PBE0 predicts that AlInGaPSb2 (space group C222_1, orthorhombic) has a calculated electronic band gap of 1.58 eV.

LDA gives BaSrMoO4 (space group I4mm, tetragonal) an a of 3.905 Å, a c-axis lattice parameter of 13.07 Å, a calculated density of 6.412 g/cm^3, an avg. NN distance r_NN of 2.153 Å and a mean interatomic distance between molybdenum and its 6 nearest neighbouring atoms of 1.996 Å.

PBEsol gives the (10-10) face of LuY (space group R-3m, rhombohedral) (5.0-Å-thick slab) a surface energy γ of 1.24 J/m^2.

r2SCAN predicts that the (010) surface of CuAl3 (space group C2/m) (8.4 Å film) has a calculated electronic band gap of 0.00 eV.

PBEsol predicts that TaCd3 (space group P4/mmm, tetragonal) (+0.5% biaxial strain in the (001) plane) has an a of 4.237 Å and a c-axis lattice parameter of 4.195 Å.

PBE0 predicts that a neutral Se vacancy (site 1 of 2) in InGaAl2Se6 (space group R3) (30-atom cell) has a calculated largest energy gap near the Fermi level of 1.980 eV and a calculated energy of the lowest unoccupied state relative to the highest occupied state of 1.980 eV.

r2SCAN predicts that Sb substituting for Nb (Sb_Nb) in WNbO4 (space group P-6m2, hexagonal) (on 1 of 4 sublattice sites) (remark: doubtful: it includes the strain energy of another functional's geometry) has a substitutional energy of 6.84 eV.

PBEsol predicts that a neutral Rh-on-Na antisite in O3-NaRhO2 (space group R-3m) (under -3% of biaxial strain in the (0001) plane, 28-atom cell) has a net spin magnetization integrated over the cell of 2 Bohr magnetons and a largest atomic spin magnetic moment of 1.386 Bohr magnetons.